First-principles data

β-CSi, Zn_C center by DD-RSH-CAM => distance from the Zn atom to its nearest neighbour, C (charge +4) 2.14 Å, displacement of the Zn atom from the lattice site (charge +4) 1.30 Å, distance from the Zn atom to its nearest neighbour, Si (charge +2) 2.22 Å, displacement of the Zn atom from the lattice site (charge +2) 0.16 Å, distance from the Zn atom to its nearest neighbour, Si (charge +1) 2.22 Å, displacement of the Zn atom from the lattice site (charge +1) 0.01 Å
C (space group Fd-3m), Zn_C center by DD-RSH-CAM => distance from the Zn atom to its nearest neighbour, C (charge -2) 1.79 Å, displacement of the Zn atom from the lattice site (charge -2) 0.00 Å